With DFT (r2SCAN), we obtain for IrSr2Zn (space group P21/m, No. 11) a mean distance d_avg of the 2 nearest atoms from the Ir site of 2.506 Å. Calculations on NiAu8 (space group I4/mmm) (-2% uniaxial strain along [100]) with DFT (r2SCAN) yield a cell parameter along the c axis of 4.081 Å, a crystallographic density Dx of 17.96 g/cm³, an average nearest-neighbor distance of 2.790 Å, a distance from gold to the closest atom in its first coordination shell of 2.760 Å, a distance from Au to its farthest first-shell neighbor of 3.004 Å and a mean lateral strain ε_lat of 0.896 %. With r2SCAN+D3(BJ), we obtain for C18H8N4Te2 (space group C2/m) a volume of 10.9 Å3/atom. With SCAN, we obtain for ordered Ba5N2Se0.5S1.5 (space group P1, No. 1) a mh* (harmonic average over directions) of 2.933 m_0. Calculations on Au6La2Tl (space group P-3m1, No. 164) with PET-MAD-S 1.6 (machine-learned potential) yield a shear modulus (VRH average) of 16.70 GPa, an E_VRH of 47.01 GPa, a C11 of 100.8 GPa, a C12 of 66.16 GPa, a C13 of 79.02 GPa and a C33 of 132.4 GPa. With HSE06+D3, we obtain for Br3I (space group P-1, No. 2) a distance from I to its farthest first-shell neighbor of 2.877 Å. Calculations on K4AuI2Cl (space group Imma) with BEEF-vdW yield an electron effective mass of 0.84 m_0. Calculations on NbReSTe3 (space group P3m1, No. 156) with r2SCAN+rVV10 yield a near-Fermi-level density of states (DOS, window half-width ≈ 0.2 eV) of 0.932 states/eV per atom.